DFT results

crystal  space group  system  theory  remark  result
Zr8AgAuIn2  C2/m  +1% isotropic strain within the (001) plane  HISS+SOC  -  computed band gap 0.00 eV
BaCu3  R-3m  using the BaPt3 cell parameters  HSEsol  -  computed band gap 0.00 eV
Ti3Ru  P4/mmm  -  r²SCAN+SOC  -  density of states within about 0.2 eV of the Fermi level 1.182 states/eV per atom; energy relative to the Immm structure 46.36 meV/atom
GaAl2InPAs3  Pm  -  HSE06  -  computed band gap 1.79 eV
BaSrSe2O6  R-3  -  HISS  -  elastic constant C13 39.55 GPa; elastic constant C33 44.60 GPa; elastic constant C44 21.66 GPa; Poisson's ratio (Hill average) 0.314; longitudinal speed of sound in a polycrystal 4.189 km/s; transverse speed of sound in a polycrystal 2.181 km/s
Li2MgHgN2  R3m  -  PBEsol  -  elastic constant C44 71.33 GPa; Poisson's ratio (Hill average) 0.283; longitudinal speed of sound in a polycrystal 4.983 km/s; transverse speed of sound in a polycrystal 2.740 km/s; elastic Debye temperature 401.1 K
L12 PtNi3  Pm-3m  -  EAM (force field)  -  volume 11.4 Å³/atom
ZnBeSe2  I-42d  -  PBEsol  -  computed band gap 2.52 eV
Mo4IrRh3  I4/mmm  -  r2SCAN  -  density 12.62 g/cm³; mean distance to the nearest neighbour 2.734 Å; lattice constant a 5.468 Å; lattice constant c 7.787 Å; mean distance from Ir to its 12 nearest neighbours 2.740 Å; mean distance from Rh to its 12 nearest neighbours 2.740 Å
La2Rh3Au  R-3m  using the La2Rh3Ni cell parameters  r2SCAN  -  mean distance to the nearest neighbour 2.753 Å; mean distance from the Au site to its 6 nearest neighbours 2.614 Å
Al4NAs3  Amm2  +0.5% isotropic strain within the (001) plane  GFN1-xTB (tight binding)  doubtful: it relaxed to a cell whose proportions differ from the given one's by over 8%  energy relative to the unstrained cell 0.236 meV/atom; mean in-plane stress, positive in tension 0.412 GPa
Ba3PtAu2P3  R32  -  LDA  -  density of states within about 0.2 eV of the Fermi level 0.180 states/eV per atom
Cu (copper)  -  [001], [110] shear strain component = +3.6%  HSE06  -  density of states within about 0.2 eV of the Fermi level 0.229 states/eV per atom; mean Fermi velocity 14.39 10⁵ m/s; energy relative to the unstrained cell 1.389 meV/atom; shear stress 1.755 GPa
In2Ga3AlP6  P-4m2  -  LAK  doubtful  mean electron effective mass 0.39 m_e
BiSbGeO5  Cm  +1.6% uniaxial strain along [001]  AM05  -  computed band gap 2.28 eV
Sr2Se3S3  P1  -  r²SCAN+D3(BJ)-ATM  -  mean electron effective mass 0.57 m_e
SbRh3  Pm-3m  -  r2SCAN  -  volume 15.1 Å³/atom
BeAg2TiSe4  I-4  -  HSE06  doubtful  hole mass (harmonic mean over directions) 1.181 m_e
CuAl2-type Ta2Ni  -  -2% isotropic strain within the (100) plane  HSE06  -  density of states within about 0.2 eV of the Fermi level 0.653 states/eV per atom; energy relative to the unstrained cell 14.32 meV/atom; mean in-plane stress, positive in tension -7.835 GPa
MgGa5  P-62m  -  SevenNet-0 (machine-learned potential)  -  lowest optical phonon at the zone centre (negative if imaginary) 36.09 cm⁻¹
TiSnO4  I-4m2  +3% isotropic strain within the (001) plane  M08-HX  -  computed smallest direct gap 7.554 eV
Al2PAs  R3m  +0.75% isotropic strain within the (0001) plane  HSE06  -  computed band gap 2.12 eV
YMoN3  Ama2  +1.5% isotropic strain within the (010) plane  MN15  -  computed smallest direct gap 3.928 eV
Ti2Te  P6_3/mmc  -  BEEF-vdW  -  volume 20.2 Å³/atom